{"formula": "In2Ga3AlSb6", "sg": "P3m1", "xc": "SevenNet-0 (machine-learned potential)", "formation energy [eV per atom]": -0.1}
{"formula": "rhombohedral Nb₃V₃Ru₂", "sg": "R3m", "xc": "PET-OMat-S (machine-learned potential)", "elastic constant C44 [GPa]": 92.14, "Poisson's ratio (Hill average)": 0.346, "longitudinal speed of sound in a polycrystal [km/s]": 5.960, "transverse speed of sound in a polycrystal [km/s]": 2.893, "elastic Debye temperature [K]": 389.9}
{"formula": "trigonal NbSbBr", "sg": "P3m1", "xc": "vdW-DF-cx", "density of states within about 0.2 eV of the Fermi level [states/eV per atom]": 0.693, "mean Fermi velocity [10⁵ m/s]": 3.513}
{"formula": "orthorhombic TlPbCl₂Br", "sg": "Pmma", "case": "under an applied pressure of 3 GPa", "xc": "PBEsol", "theoretical smallest direct gap [eV]": 1.593}
{"formula": "rhombohedral MnP₂FeO₆", "sg": "R3", "case": "biaxially strained by -1.5% in the (0001) plane", "xc": "PBEsol", "largest spin moment on one atom [μB]": 4.213}
{"formula": "orthorhombic GeHfO₄", "sg": "Cmmm", "xc": "revPBE", "formation energy [eV per atom]": -2.4}
{"formula": "tetragonal MgZnS₂", "sg": "P4̄m2", "xc": "LDA", "volume [Å³ per atom]": 20}
{"formula": "tetragonal CoCu", "sg": "P4/nmm", "xc": "PBEsol", "net magnetic moment [μB per atom]": 0.7}